Computed values

Formula, Space group, System, Theory, Result
In2AlP2Sb, Imm2, "(010) surface, 4.2 Å film", PW91, ionization energy 4.62 eV
Cd3SeTe2, P3m1, "(11-20) surface, 8.9 Å film", PBE, electron affinity (EA) 3.70 eV
rhombohedral SnSi₄C₃Ge₂, R3m, "(112̄0)-oriented surface, d_slab = 5.3 Å", WC, work function φ 4.43 eV
monoclinic CoCrSi₂, P2₁, "(0 0 1)-oriented surface, d_slab = 4.5 Å", r²SCAN, mean density of states in a window of roughly ±0.2 eV centred on EF 0.513 states/eV per atom; degree of spin polarisation around EF 3.39 %; largest atomic spin magnetic moment 2.873 Bohr magnetons